According to revTPSS, Na3BN2 [P21/c] (+0.8% biaxial strain in the (100) plane) has a reciprocal of the direction-averaged inverse hole effective mass of 3.392 m0. At the DFT (LDA) level, Mg3H4O5 [P-3m1] shows an atomic volume of 7.7 Å³/atom. At the WC level, InSn [P63/mmc] shows an electronic DOS in a window of about ±0.2 eV centered on the Fermi energy of 0.503 states/eV per atom and a Fermi-surface average of v_F of 10.41 10⁵ m/s. According to DFT-PBE, BaCaTi2O6 [P4/mmm] (+3% biaxial strain in the (110) plane) (remark: doubtful) has a reciprocal of the direction-averaged inverse hole effective mass of 1.246 m0. At the PBE+D3(BJ) level, Nb2MoReS8 [Pmm2] (+0.8% uniaxial strain along [100]) shows a maximum distance from Nb to its first-shell neighbors of 2.455 Å and a mean ε_trans of -0.135 %. At the DFT (r2SCAN) level, WMoN2 [P3m1] (-1% biaxial strain in the (10-10) plane) shows an electronic DOS in a window of about ±0.2 eV centered on the Fermi energy of 0.644 states/eV per atom and a Fermi-surface average of v_F of 3.571 10⁵ m/s. At the PET-OMat-S (machine-learned potential) level, Pb2TeS [R-3m] shows a bulk modulus of 40 GPa. According to MEAM (force field), Ni2Cu5 [R-3m] (-2.4% biaxial strain in the (0001) plane) has a strain energy per atom of 14.87 meV per atom and an average in-plane stress (tensile positive) of -9.266 GPa. At the HSE06@PBE level, Au2PbS3 [Cc] (on the lattice of Au2SnS3) shows a calculated band gap of 1.02 eV. At the DFT-PBEsol level, InAlP2 [P-4m2] (+1% biaxial strain in the (001) plane) (remark: without LO-TO splitting) shows a highest-frequency Γ mode without LO–TO splitting of 414 1/cm. At the DFT (r2SCAN) level, tetragonal BaTiO3 shows a calculated band gap of 2.13 eV. When it is measured, the band gap is 3.3 eV (perovskite, approximate). At the DFT-PBEsol level, K2AgMnF6 [Fm-3m] shows an atomic volume of 15.3 Å³/atom. At the DFT (LDA) level, Ba2FeI6 [Fm-3m] shows an electronic DOS in a window of about ±0.2 eV centered on the Fermi energy of 0.833 states/eV per atom and a degree of spin polarisation around E_F of -72.09 %. At the DFT-PBE level, TaPtS2Se2 [P-3m1] (+0.5% biaxial strain in the (0001) plane) shows an electronic DOS in a window of about ±0.2 eV centered on the Fermi energy of 0.342 states/eV per atom. At the DFT (LDA) level, Ge2Sb2Te5 [Cm] shows a heat of formation of -0.06 eV per atom. Experiment gives Ge2Sb2Te5 (layered tetradymite-like, P-3m1) a formation enthalpy of -96.16 kJ/mol (298 K, silver-saturated, extrapolated from 455-505 K, EMF of galvanic cells). According to GFN1-xTB (tight binding), Ge5C7 [P3m1] (-2% biaxial strain in the (0001) plane) has an atomic volume of 11.3 Å³/atom.